Calculated properties

Si-centred dangling bond with O₂Si back-bonds near the interface of SiO₂ grown on Si(110), 1.4 Å into the amorphous SiO2 from interface 1, total charge 0, reaction: Si• + HF → Si-F + H | HSE06 (remark: one path at one site in one model; the released atom ends up bonded, not free; not checked against measurements) | EFS − EIS -1.11 eV